Simulation summary

* BaAsSe3 (P21/c), P on Se's site, site 4e at 0.36 0.5 0.27: HSE06 E(+1/0) - E_VBM 0.44 eV, E_CBM - E(+1/0) 1.98 eV, E(0/−1) - E_VBM 1.19 eV, E_CBM - E(0/−1) 1.23 eV
* Hf₇ZrO₁₆ (P1), Nb-on-Zr substitution: HSE06 E(+1/0) - E_VBM 3.57 eV, E_CBM - E(+1/0) 2.33 eV, E(0/−1) - E_VBM 4.19 eV, E_CBM - E(0/−1) 1.71 eV
* polar orthorhombic HfO₂ (Pca2₁), Sc-on-Hf substitution next to a La-on-Hf substitution: HSE06 (remark: the host may rearrange around La_Hf–Sc_Hf(0)) E(0/−2) - E_VBM 1.32 eV, E_CBM - E(0/−2) 4.76 eV
* AgZnInSe3 (Cm), Zn on Ag's site: HSE06 E(+1/0) - E_VBM 0.94 eV, E_CBM - E(+1/0) 0.01 eV